Simulation summary

1. rhombohedral InScO3 in R3m: B3LYP calculated bandgap 4.12 eV
2. rhombohedral Cu3TaS3Te in R3m, -2% uniaxial strain parallel to [1-100]: SCAN+rVV10 calculated bandgap 1.71 eV